Simulation summary

- Li3MoCl6 in P-31c, #163: r2SCAN+U hole mass (in the ab plane) 4.2 m_e, hole mass (along c) 3.1 m_e